First-principles data

1. huntite-type TmAl3B4O12: r²SCAN+rVV10 K_0 213 GPa
2. Ti7WC16O48 [P-1]: r²SCAN K_0 41 GPa
3. BaTe2 [I4/mcm]: r²SCAN+rVV10 K_0 33 GPa
4. NbZr2C3 [P-3m1]: r²SCAN K_0 257 GPa